1. V2Pt3Zn [P4/mmm], +1.5% uniaxial strain along [001]: r2SCAN+SOC volume 14 Å3/atom